Simulation summary

With r²SCAN+rVV10, we obtain for the etch step F(g) → F (on the site's own Si), with the surface's Ge-Si (the named bond) parted (the first reaction of F• near the Si-Ge back bond of (*Ge)2(*SiF)SiF; Ge in place of two of the site's Si neighbours) on Si(100)-(2×1):F with one F on each dimer atom (in-plane supercell area: 1.18 nm2) (remark: this method missed its lab check on barriers; a barrierless path may exist; a lower path may exist; another bond may react more easily; its electronic state is in doubt; semilocal DFT tends to lower or remove radicals' barriers; the etchant has already bound at the start; the path was followed in a higher electronic state; the saddle covers only part of the step; the saddle may be that of another motion) a reverse activation barrier, E_a,rev of 1.38 eV.